Relaxed structures from a DFT study of Ta on Hf's site near the interface of amorphous HfO2 on amorphous InGaZn4O7

They can include metastable forms and reference structures, such as a clean host or a free molecule. Learned potentials proposed many of the starting structures, and made any amorphous part.

A periodic cell (Ga11Hf39In11O157TaZn44, net moment 1 μB), relaxed in HSE06:
263
Lattice="11 0 0 0 11 0 0 0 26.5684" pbc="T T T"
O 4.355 8.577 0.14
O 2.932 6.45 0.633
O 10.953 7.12 0.556
In 1.453 2.525 0.844
O 9.693 9.476 0.933
O 6.686 8.909 1.041
Zn 0.1 10.816 1.046
Zn 7.314 7.064 1.154
O 6.137 5.499 1.252
O 1.865 9.987 1.267
O 1.233 4.478 1.444
Zn 2.819 8.346 1.445
Zn 5.902 1.757 1.497
O 5.13 10.969 1.548
In 7.961 10.38 1.751
O 10.83 1.58 2.013
Zn 4.401 5.99 1.973
Zn 3.27 0.058 2.143
Zn 10.146 7.861 2.218
O 7.79 1.367 2.325
O 2.588 1.855 2.469
O 5.311 3.239 2.522
Zn 5.462 9.113 2.636
O 8.836 4.085 2.681
Zn 6.857 4.345 2.689
Ga 9.262 2.332 2.786
O 8.405 7.208 2.792
O 4.144 7.767 2.872
Zn 1.434 5.158 3.2
O 3.422 5.389 3.6
Zn 0.947 1.844 3.72
In 3.7 3.203 3.75
O 0.082 6.496 3.655
O 6.989 9.917 3.669
O 10.222 9.159 3.937
O 3.947 10.54 3.989
In 8.989 5.68 4.13
Zn 5.725 0.239 4.431
O 1.682 3.527 4.423
O 9.939 1.861 4.511
O 7.028 4.872 4.597
Ga 3.551 7.003 4.633
O 2.143 8.348 4.574
Zn 8.214 8.728 4.599
Ga 0.366 7.932 4.786
Zn 10.147 10.931 4.76
O 4.997 2.078 5.032
O 1.252 0.296 5.097
Ga 2.706 10.014 5.18
Zn 6.364 3.359 5.524
O 8.239 7.159 5.699
O 5.02 7.394 5.673
Zn 1.021 4.682 5.908
O 10.018 4.95 5.853
Zn 9.554 3.051 6.116
Zn 6.477 6.138 6.078
O 8.858 10.354 6.104
O 2.381 6.093 6.231
O 5.972 10.851 6.412
O 0.061 7.912 6.589
Ga 1.169 1.347 6.654
O 7.757 2.4 6.731
Zn 4.657 1.341 6.789
Zn 5.328 8.966 6.766
Ga 7.667 0.493 6.936
O 0.454 2.997 6.933
O 5.349 4.518 6.901
O 3.266 9.476 6.889
In 9.438 6.542 7.336
O 2.836 1.107 7.389
Zn 10.186 9.555 7.382
Zn 3.684 5.293 7.485
Zn 1.983 7.674 7.548
O 0.059 0.316 7.707
O 7.63 5.51 8.023
O 6.325 8.339 8.374
O 5.214 2.036 8.533
In 6.567 3.668 8.453
Ga 2.659 10.461 8.476
O 7.699 0.258 8.748
Zn 0.629 3.884 8.734
O 10.673 5.573 8.744
O 3.468 6.91 8.849
O 9.375 8.383 8.758
O 1.435 9.106 8.837
O 2.599 4.158 8.885
Zn 3.299 2.369 9.238
Ga 0.24 0.924 9.45
Zn 4.629 8.353 9.48
Zn 5.759 0.508 9.568
In 6.73 6.46 9.629
O 4.19 10.253 9.602
O 2.044 0.784 9.82
In 7.695 9.335 9.814
O 10.709 2.592 9.862
O 5.335 4.908 10.056
In 10.905 8.924 10.27
Zn 8.239 1.37 10.418
In 3.3 5.519 10.431
O 10.128 10.859 10.392
O 7.344 3.138 10.451
Ga 10.259 5.93 10.468
O 8.418 6.13 10.908
O 6.053 7.996 10.885
O 4.006 2.132 11.089
O 0.518 7.133 11.077
O 6.9 10.981 11.084
Zn 5.536 3.352 11.383
In 3.372 0.023 11.524
O 8.924 8.862 11.509
Zn 8.407 4.287 11.668
O 10.403 4.582 11.729
Zn 10.757 2.657 11.82
O 1.64 9.875 11.953
O 2.316 4.619 12.066
O 3.717 6.923 12.09
Zn 2.075 8.015 12.119
Zn 9.437 10.621 12.235
O 9.064 1.599 12.257
Zn 2.675 2.684 12.479
Zn 8.303 7.373 12.565
Ga 5.179 7.957 12.595
O 4.726 9.759 12.613
Zn 6.398 10.774 12.934
Zn 0.663 5.459 12.992
O 0.937 1.97 13.156
O 5.144 4.017 13.207
O 3.686 0.979 13.475
O 6.544 7.012 13.461
O 8.205 4.094 13.628
Zn 3.529 5.171 13.554
O 1.414 7.169 13.726
Zn 1.078 10.929 13.666
O 6.481 1.616 13.755
Ga 8.213 2.243 13.794
O 10.237 9.982 13.864
O 9.528 6.678 13.952
Zn 6.492 5.057 14.095
Zn 10.772 8.133 14.286
O 7.203 9.596 14.315
O 2.89 3.236 14.475
O 0.076 4.324 14.561
Zn 4.103 10.291 14.59
Hf 4.772 2.259 14.685
O 4.574 8.246 14.746
O 2.208 9.758 14.888
O 9.186 1.43 15.094
Ta 1.119 2.775 15.207
Hf 9.36 5.224 15.347
O 3.184 5.829 15.363
Hf 2.597 7.765 15.355
Hf 8.785 10.35 15.378
O 1.16 0.933 15.506
Hf 6.567 7.862 15.522
O 7.35 5.934 15.683
O 4.819 0.694 16.018
O 5.228 3.823 16
O 0.682 7.875 16.122
O 8.512 8.396 16.186
O 8.246 3.811 16.315
O 10.389 10.035 16.542
O 7.637 0.424 16.697
O 10.774 2.858 16.689
O 2.137 3.359 16.822
Hf 1.414 10.317 16.869
O 5.341 6.481 17.041
O 5.91 9.052 17.049
Hf 3.577 4.793 17.053
Hf 8.87 2.087 17.178
O 9.913 6.019 17.167
O 2.941 8.777 17.157
Hf 6.681 4.695 17.428
Hf 10.175 8.114 17.417
Hf 5.866 0.024 17.672
O 1.918 0.791 18.06
Hf 4.479 7.917 18.19
O 10.102 0.97 18.365
Hf 0.837 2.387 18.436
O 7.315 2.823 18.392
O 3.029 6.258 18.388
O 4.917 4.212 18.504
O 0.479 9.363 18.577
O 7.713 5.803 18.799
O 9.92 3.469 19.038
O 8.886 8.645 19.009
O 4.671 9.873 18.96
O 7.356 0.124 19.159
O 5.06 1.46 19.195
Hf 9.66 5.427 19.194
O 2.178 3.84 19.294
O 0.301 6.868 19.343
Hf 9.279 10.654 19.641
O 5.666 7.49 19.86
Hf 4.053 3.191 20.03
Hf 1.871 5.7 20.147
Hf 7.068 1.957 20.249
Hf 7.665 7.791 20.374
Hf 1.047 8.803 20.376
O 0.686 1.947 20.475
O 2.389 10.301 20.607
Hf 4.348 10.961 20.566
O 2.738 7.606 20.689
O 8.913 1.259 20.818
O 10.876 4.808 20.844
O 8.938 6.436 20.981
O 5.698 3.277 21.121
O 10.836 10.347 21.056
O 3.319 1.633 21.186
O 3.558 4.972 21.187
Hf 10.1 2.831 21.382
O 8.33 9.587 21.374
O 6.117 0.572 21.514
O 8.094 3.462 21.506
Hf 4.691 7.443 21.685
Hf 1.574 0.724 21.851
O 4.716 9.476 21.936
O 10.936 7.99 22.08
O 6.705 8.033 22.224
O 1.428 5.947 22.345
Hf 10.216 5.915 22.523
O 5.78 5.902 22.571
Hf 6.584 4.149 22.735
Hf 6.591 10.094 22.8
O 10.815 1.214 22.89
Hf 9.913 9.934 22.92
O 1.743 3.236 22.96
O 10.292 3.889 23.148
Hf 2.971 4.657 23.148
O 1.523 9.759 23.056
O 3.591 7.275 23.37
Hf 1.548 7.724 23.447
O 8.338 5.579 23.509
O 8.286 0.063 23.556
O 4.626 3.492 23.614
O 2.366 0.983 23.813
O 8.809 8.403 23.858
Hf 7.132 7.124 24.152
O 5.786 0.553 24.274
Hf 0.529 2.455 24.463
O 10.968 6.775 24.486
O 7.224 3.421 24.553
O 6.043 8.891 24.557
Hf 4.094 1.895 24.835
Zn 9.149 4.082 24.792
O 10.757 9.756 24.835
Hf 7.684 1.396 24.936
O 2.466 5.664 24.854
O 9.503 2.091 25.13
Hf 1.853 10.442 25.084
O 5.61 6.085 25.212
O 2.165 8.408 25.257
Hf 3.9 7.131 25.468
O 2.508 2.898 25.634
O 0.022 4.099 25.667
Hf 9.852 8.149 25.699
O 3.7 0.043 25.763
O 0.807 0.942 26.044
O 8.179 7.069 25.95
Zn 5.908 4.379 26.154
Hf 5.529 10.119 26.17
O 5.436 2.502 26.257
O 7.341 0.198 26.437
Hf 1.082 5.65 26.386

A periodic cell (Ga22Hf79In22O314TaZn88, charge +1), relaxed in HSE06:
526
Lattice="11 11 0 -11 11 0 0 0 26.5684" pbc="T T T"
O -6.596 8.598 0.092
O 4.353 8.59 0.18
O -0.052 7.114 0.552
O 2.975 17.463 0.618
O -0.034 18.114 0.55
O 2.914 6.47 0.675
In 1.444 2.502 0.822
In 1.486 13.526 0.85
O -4.231 8.969 0.918
O -1.278 9.501 0.886
O -1.299 20.467 0.922
O 6.714 8.903 1.017
Zn 0.16 10.803 1.043
Zn 0.128 21.783 1.04
Zn -3.67 7.099 1.102
Zn -3.659 18.059 1.142
O -4.824 5.514 1.24
O -4.853 16.518 1.329
O 1.234 4.452 1.448
Zn -8.127 8.367 1.385
O -9.129 9.967 1.378
Zn -5.092 12.774 1.411
Zn 2.814 8.341 1.486
O 1.855 9.965 1.48
O -5.853 10.969 1.496
Zn 5.902 12.767 1.491
O 1.313 15.488 1.46
In -3.011 10.498 1.575
O 5.151 10.968 1.556
In 7.972 10.393 1.718
Zn 4.431 16.993 1.938
O -0.158 1.561 2.02
Zn 4.405 6.019 1.986
O -0.129 12.594 2.009
Zn -7.697 11.064 2.134
Zn -0.842 7.908 2.185
Zn 3.3 11.058 2.182
Zn -0.824 18.874 2.202
O -3.176 12.42 2.285
O 7.803 12.373 2.321
O -8.394 12.861 2.447
Zn -5.47 9.166 2.496
O 2.622 12.868 2.484
O 5.343 14.257 2.54
Zn 5.486 9.105 2.595
O -5.603 14.189 2.59
O -2.138 4.083 2.683
Zn -4.111 4.366 2.673
O -2.117 15.113 2.694
Zn -4.1 15.342 2.715
Ga -1.72 2.325 2.779
O -2.584 7.222 2.776
O -6.761 7.802 2.823
Ga -1.697 13.356 2.76
O -2.566 18.227 2.807
O 4.173 7.775 2.915
Zn 1.459 5.151 3.189
Zn 1.476 16.175 3.214
O 3.437 5.381 3.605
O 7.017 9.912 3.648
O -3.964 9.955 3.577
O 3.462 16.435 3.608
Zn 0.974 1.835 3.701
O 0.097 6.485 3.661
Zn 0.978 12.85 3.724
In -7.276 14.191 3.721
In 3.726 14.218 3.748
O 0.114 17.497 3.669
O -0.765 9.153 3.925
O -0.738 20.16 3.941
O -7.028 10.567 3.988
O 3.965 10.556 4.029
In -1.976 5.677 4.112
In -1.976 16.689 4.14
O 1.709 3.508 4.422
Zn -2.807 8.65 4.409
Zn -5.237 11.227 4.401
Zn 5.751 11.205 4.438
O 1.723 14.538 4.437
O -1.048 1.86 4.511
Zn 8.233 8.684 4.523
O -1.04 12.87 4.495
Ga 3.656 18.087 4.536
O -3.942 4.876 4.597
Ga 3.565 6.996 4.646
O 2.154 8.342 4.596
O -3.928 15.868 4.629
O 2.197 19.345 4.59
Zn -0.872 10.932 4.722
Zn 10.156 10.93 4.749
Ga 0.375 7.931 4.781
Ga 0.41 18.935 4.787
O -6.002 13.072 5.044
O 5.019 13.076 5.032
O -9.723 11.302 5.093
O 1.261 11.298 5.098
Ga -8.262 10.032 5.173
Ga 2.709 10.012 5.183
Zn -4.647 14.358 5.51
Zn 6.372 14.364 5.501
O -2.737 7.176 5.659
O -5.95 7.406 5.678
O 5.015 7.369 5.721
O -2.74 18.167 5.7
Zn 1.031 4.672 5.888
O -0.976 4.946 5.85
Zn 1.027 15.672 5.929
O -0.972 15.944 5.866
Zn -1.44 3.047 6.103
Zn -4.494 6.143 6.071
O -2.11 10.426 6.118
O 8.875 10.388 6.104
Zn -1.443 14.046 6.1
Zn -4.5 17.139 6.087
O 2.374 6.079 6.211
O 2.331 17.066 6.326
O 5.98 10.832 6.418
O -5.001 10.862 6.391
Ga 1.185 1.354 6.644
O 0.07 7.923 6.589
O 0.064 18.926 6.581
Ga 1.182 12.33 6.66
O -3.24 13.42 6.743
O 7.76 13.408 6.729
Zn 5.293 8.941 6.838
Zn -5.652 8.989 6.766
Zn -6.335 12.327 6.787
Zn 4.668 12.318 6.776
O 0.459 2.996 6.925
O -7.689 9.527 6.882
O 3.252 9.484 6.901
Ga -3.325 11.515 6.946
Ga 7.666 11.493 6.938
O 0.454 13.972 6.931
O -5.649 15.503 6.903
O 5.354 15.52 6.889
In -1.556 6.558 7.31
In -1.548 17.55 7.338
Zn -0.837 9.563 7.355
O -8.157 12.139 7.405
O 2.854 12.114 7.399
Zn -0.823 20.563 7.37
Zn 3.705 5.324 7.464
Zn 1.999 7.679 7.55
Zn 3.692 16.294 7.489
Zn 1.956 18.625 7.579
O 0.097 0.304 7.699
O 0.119 11.274 7.728
O -3.377 5.533 7.999
O -3.377 16.525 8.011
O -4.674 8.348 8.373
O 6.273 8.336 8.431
In 6.566 14.677 8.435
Ga -8.332 10.462 8.469
Ga 2.66 10.456 8.496
O -5.78 13.046 8.528
O 5.243 13.028 8.51
In -4.436 14.684 8.453
Zn 0.632 3.898 8.721
O -0.335 5.583 8.72
O -1.644 8.395 8.742
O 7.705 11.257 8.744
Zn 0.642 14.883 8.724
O -0.315 16.572 8.737
O -1.625 19.385 8.743
O 3.487 6.887 8.766
O -3.319 11.265 8.756
O 1.459 20.092 8.827
O 2.594 4.166 8.909
O 1.463 9.085 8.884
O 2.608 15.15 8.906
O 3.491 17.906 8.87
Zn -7.702 13.373 9.226
Zn 3.325 13.363 9.216
Ga 0.257 0.926 9.436
Zn -6.373 8.362 9.49
Ga 0.248 11.927 9.454
In -4.265 6.47 9.622
O 4.186 10.246 9.63
O -6.802 10.263 9.601
Zn -5.246 11.536 9.586
Zn 5.745 11.513 9.596
In -4.258 17.499 9.618
Zn 4.564 8.311 9.677
O -0.283 2.594 9.832
In 7.704 9.347 9.824
In -3.324 9.351 9.82
O -8.946 11.775 9.824
O 2.051 11.802 9.823
O -0.316 13.595 9.824
O 5.35 15.909 10.029
O -5.644 15.941 10.067
In -0.125 8.945 10.249
In -0.078 19.928 10.268
In 3.308 5.553 10.415
Ga -0.743 5.945 10.444
O -0.901 10.886 10.381
O 10.141 10.867 10.37
Zn -2.758 12.368 10.442
Zn 8.26 12.37 10.395
O -3.664 14.132 10.429
O 7.377 14.149 10.403
In 3.305 16.521 10.448
Ga -0.711 16.927 10.47
O -2.579 6.128 10.893
O -4.938 7.997 10.877
O 6.227 8.046 10.938
O -2.555 17.123 10.87
O 0.552 18.131 11.046
O 0.473 7.161 11.077
O -4.111 10.999 11.095
O 6.924 11.003 11.078
O 4.075 13.121 11.051
O -6.996 13.151 11.079
Zn -5.473 14.376 11.387
Zn 5.582 14.364 11.367
O -2.079 8.875 11.495
In -7.635 11.017 11.53
In 3.341 11.037 11.542
O -2.018 19.872 11.487
Zn -2.551 4.278 11.639
O 3.738 7.328 11.578
Zn -2.585 15.289 11.635
O -0.546 4.586 11.684
O -0.575 15.571 11.727
Zn -0.226 2.655 11.795
Zn -0.247 13.642 11.781
O -9.364 9.851 11.942
O 1.584 9.936 11.964
O 2.425 4.727 12.138
Zn 2.034 8.079 12.071
O 2.315 15.628 12.075
O 3.725 17.923 12.085
Zn -1.558 10.629 12.24
Zn 9.464 10.632 12.226
O 9.085 12.609 12.229
Zn 2.067 18.99 12.151
O -1.932 12.607 12.295
Zn 2.749 13.706 12.413
Zn 2.685 2.698 12.46
Zn -2.73 18.399 12.516
Zn -2.676 7.384 12.568
Ga -5.819 7.96 12.604
Ga 5.171 8.019 12.58
O -6.275 9.754 12.596
O 4.741 9.824 12.615
Zn 6.419 10.798 12.926
Zn 0.663 5.496 12.983
Zn -4.617 10.798 12.952
O 1.015 12.905 13.003
O 0.959 1.95 13.108
Zn 0.594 16.452 13.059
O -5.878 14.996 13.224
O 5.191 15.048 13.17
O -4.434 7.028 13.442
O 6.509 7.01 13.42
O -7.279 11.96 13.462
O 3.682 12.008 13.47
O -2.759 4.089 13.585
O -2.829 15.115 13.561
Zn 3.537 16.167 13.583
O 1.476 7.196 13.691
Zn -9.926 10.895 13.659
Zn 1.054 10.93 13.707
O 6.513 12.636 13.717
O 1.401 18.133 13.748
Zn 3.469 4.979 13.807
O -4.478 12.621 13.82
Ga 8.248 13.241 13.782
O -1.422 6.65 13.915
O -0.777 9.987 13.872
Ga -2.754 13.287 13.853
O -1.486 17.699 13.89
O -0.771 20.976 13.862
Zn -4.462 5.083 14.032
Zn -4.519 16.08 14.009
Zn -0.219 8.129 14.268
O -3.806 9.6 14.285
O 7.187 9.584 14.287
Zn -0.243 19.129 14.311
O 2.987 14.271 14.415
O 2.864 3.167 14.466
O 0.082 4.302 14.515
O 4.525 8.194 14.637
Zn -6.917 10.259 14.593
Zn 4.093 10.323 14.585
O -6.449 8.21 14.722
Hf -6.221 13.225 14.716
Hf 4.819 13.273 14.666
O -0.05 15.316 14.653
O -8.805 9.72 14.884
O 2.212 9.804 14.917
Hf 1.171 13.756 14.998
O 9.205 12.414 15.074
Ta 1.072 2.731 15.197
O -1.72 12.53 15.167
Hf -1.634 5.193 15.332
Hf -1.708 16.299 15.348
Hf 2.596 7.771 15.368
Hf 8.771 10.328 15.373
Hf -2.241 10.352 15.365
O 3.16 16.79 15.416
Hf 2.578 18.724 15.396
O 3.073 5.806 15.493
Hf -4.455 7.842 15.53
Hf 6.54 7.862 15.496
O -9.896 11.889 15.477
O -3.637 5.914 15.638
O 0.973 11.931 15.632
O -3.728 16.92 15.634
O -6.225 11.675 16.03
O 4.826 11.703 15.991
O -5.879 14.8 16.039
O 5.172 14.798 16.022
O 0.658 7.935 16.09
O -2.503 8.381 16.127
O 0.661 18.883 16.141
O -2.785 14.787 16.228
O -2.523 19.359 16.155
O -2.781 3.788 16.278
O -0.704 10.027 16.591
O -3.434 11.45 16.584
O -0.663 20.998 16.557
O -0.255 2.864 16.666
O 7.618 11.436 16.656
O 2.098 3.297 16.797
O 1.875 14.359 16.825
Hf -9.637 10.274 16.863
Hf 1.351 10.325 16.866
O -5.573 6.548 17.021
O 5.317 6.501 17.023
O -5.1 9.091 17.016
O 5.858 9.071 16.982
O -1.078 6 17.137
Hf 3.439 15.671 17.085
O -1.176 17.042 17.145
Hf 3.493 4.743 17.192
O -8.073 8.77 17.169
O 2.92 8.76 17.165
Hf -2.243 13.088 17.196
Hf 8.852 13.08 17.177
Hf -4.348 4.705 17.402
Hf -0.867 8.097 17.394
Hf -4.371 15.706 17.378
Hf -0.868 19.049 17.461
Hf 5.862 11.032 17.659
Hf -5.141 11.059 17.674
O -9.108 11.757 18.027
O -0.754 14.518 18.048
O 1.967 11.733 18.093
Hf -6.504 7.922 18.168
Hf 4.476 7.915 18.191
O -0.886 0.971 18.339
O -0.86 12.03 18.299
O -3.748 13.82 18.307
O 3.015 17.229 18.325
Hf 0.85 2.37 18.415
O 3.026 6.288 18.449
O 7.317 13.84 18.391
Hf 0.893 13.321 18.514
O 4.898 15.224 18.482
O -6.064 15.252 18.546
O 0.383 9.379 18.602
O 0.423 20.36 18.596
O -3.317 16.802 18.738
O -3.273 5.793 18.781
O -2.175 8.622 18.94
O -1.058 3.462 19.025
O -6.287 9.877 18.955
O 4.714 9.861 18.961
O -2.18 19.658 18.972
O 7.384 11.142 19.116
O -3.537 11.228 19.05
O 2.292 3.857 19.216
Hf -1.322 5.413 19.184
O -5.918 12.486 19.212
O 5.077 12.453 19.186
O 2.256 14.809 19.235
Hf -1.446 16.113 19.187
O 0.317 6.851 19.326
O 0.295 17.851 19.347
Hf -1.658 10.611 19.575
Hf 9.303 10.631 19.609
O -5.346 7.462 19.835
O 5.651 7.443 19.855
Hf 4.095 14.193 20.037
Hf -6.833 14.215 20.103
Hf 1.841 16.68 20.091
Hf 1.881 5.686 20.174
Hf 7.094 12.939 20.243
Hf -3.338 7.744 20.335
Hf 7.672 7.716 20.33
Hf -3.807 12.978 20.298
O 0.73 1.967 20.448
Hf 1.067 8.785 20.367
O -2.361 14.623 20.365
Hf 1.049 19.771 20.367
O 0.607 12.99 20.515
O -8.612 10.302 20.566
O 2.4 10.296 20.573
Hf 4.357 10.945 20.559
Hf -6.649 10.966 20.551
O 2.743 18.579 20.643
O 2.722 7.582 20.741
O -0.077 15.668 20.738
O -0.093 4.799 20.836
O -2.033 12.118 20.846
O 8.941 12.241 20.789
O -2.036 17.393 20.936
O -2.044 6.412 20.968
O -0.126 10.338 21.04
O -0.159 21.333 21.047
O 3.303 12.631 21.143
O 5.732 14.27 21.124
O -5.116 14.385 21.118
O 3.591 4.986 21.217
O -7.646 12.648 21.21
O 3.551 15.964 21.171
O -2.637 9.523 21.291
Hf -0.879 2.812 21.379
O 8.331 9.55 21.35
O -4.85 11.518 21.429
O -2.881 3.433 21.516
O 6.129 11.551 21.501
Hf -1.01 13.734 21.572
Hf -6.321 7.43 21.657
Hf 4.714 7.375 21.697
Hf -9.421 11.714 21.819
Hf 1.577 11.713 21.834
O 4.73 9.441 21.912
O -6.306 9.46 21.912
O -0.029 7.973 22.051
O -0.078 18.98 22.079
O -4.298 8.026 22.185
O 6.715 7.984 22.197
O 1.397 16.933 22.3
O 1.437 5.924 22.371
Hf -0.777 5.907 22.527
Hf -0.776 16.879 22.451
O -5.21 5.894 22.554
O 5.763 5.874 22.661
Hf -4.417 10.081 22.746
O -3.124 13.537 22.676
Hf 6.608 15.143 22.737
O -0.178 1.243 22.838
Hf 6.59 10.045 22.77
Hf -1.088 9.873 22.862
Hf -1.115 20.879 22.876
O 1.771 3.261 22.951
O -9.439 9.722 23.02
O 1.593 9.746 23.004
O -0.146 12.147 22.957
O 1.742 14.237 22.974
Hf -4.448 15.056 22.969
O -0.69 3.889 23.144
Hf 2.973 15.659 23.125
Hf 2.986 4.681 23.18
O -0.693 14.934 23.198
O 3.578 18.251 23.343
O 3.594 7.252 23.387
Hf 1.573 7.724 23.432
Hf 1.531 18.694 23.445
O -2.676 5.529 23.492
O 8.283 11.028 23.529
O -2.7 16.513 23.455
O -2.702 10.888 23.565
O -6.353 14.471 23.64
O 4.623 14.495 23.609
O -2.127 8.276 23.783
O -8.694 11.985 23.792
O 2.427 11.98 23.766
O -2.214 19.363 23.844
Hf -3.857 7.11 24.105
Hf -3.894 18.073 24.131
O -5.252 11.578 24.222
O 5.78 11.547 24.273
Hf 0.534 2.463 24.436
O 0.001 6.747 24.485
O -4.936 8.888 24.512
O 6.036 8.876 24.544
Hf 0.562 13.464 24.493
O -0.049 17.743 24.473
O 7.219 14.389 24.561
Hf -3.228 12.51 24.664
Zn -1.854 4.063 24.792
O -0.209 9.699 24.764
Hf -6.956 12.88 24.848
Hf 4.114 12.889 24.825
O 2.462 16.67 24.837
O -0.247 20.713 24.785
O 2.484 5.654 24.9
Hf 7.705 12.366 24.901
Zn -1.841 15.137 24.885
Hf -9.173 10.423 25.025
Hf 1.867 10.446 24.999
O -3.807 14.579 24.966
O -1.484 2.063 25.103
O -1.442 13.106 25.108
O -5.38 6.082 25.195
O 2.179 8.43 25.248
O 5.595 6.117 25.275
O 2.159 19.393 25.254
Hf -7.078 7.146 25.438
Hf 3.894 7.142 25.499
O 2.397 2.899 25.575
O 2.499 13.881 25.628
O -0.02 4.1 25.679
Hf -1.125 8.119 25.654
O -7.328 11.016 25.724
O 0.04 15.091 25.728
Hf -1.154 19.11 25.668
O 3.69 11.033 25.767
O -2.808 7.054 25.913
O -2.806 18.005 25.936
O 0.802 0.892 26.046
O 0.844 11.903 26.04
Hf -5.436 10.183 26.063
Zn 5.918 15.381 26.13
Hf 5.526 10.114 26.15
O -3.708 11.383 26.313
O 5.394 13.525 26.282
Zn -5.095 15.386 26.263
Hf 1.069 5.628 26.39
O 7.334 11.207 26.424
O -5.885 13.579 26.355
Hf 1.111 16.651 26.394
